DFT results

r2SCAN+rVV10//rev-vdW-DF2 predicts that the decomposition of surface-bound CHC(O)CHCC(C)CC to surface-bound CCC(C)CCHC(C)O and hydrogen adatom on Ru(10-11) (remark: not checked against measurements) has a ΔE_rxn (species adsorbed separately) of -0.18 eV.
rev-vdW-DF2//r2SCAN+rVV10 gives the reaction O-H* + O-MoO2Cl* → (O)2MoO2* + HCl (later ligand exchange; following O-H* + MoO2Cl2 → O-MoO2Cl* + HCl; the grafted Mo is bonded to one O of the surface) on Si(100)-(2×1) with 0.5 ML OH and 0.5 ML H, one of each per dimer, every OH on the same side of the dimer row (1.18 nm² cell) (remark: not checked against measurements) a ΔE to the non-interacting products (reaction energy) of 0.72 eV, a reaction energy ΔE before by-product desorption, products adsorbed of 0.50 eV and an E_des (product) of 0.22 eV.
rev-vdW-DF2//r2SCAN+rVV10 gives the reaction WF6 → WF5* + F* on amorphous Al2O3 film surface with an areal OH density of 7.2/nm² (1.11 nm² cell) (remark: not checked against measurements; one patch of a glass that a learned potential made; other bonds change too; the slab has a lower form) a reaction energy to the adsorbed products, relative to the separated reactants of -1.28 eV.
r2SCAN+rVV10//rev-vdW-DF2 gives the TiSi2(131) surface step SiH2Br2(ad) → SiHBr2(ad) + H(ad) (Strukturbericht C54, Si/Ti-terminated, cell edges a < b < c) (remark: not checked against measurements; an adsorbate has partly split) a ΔE_rxn (species adsorbed separately) of -0.49 eV.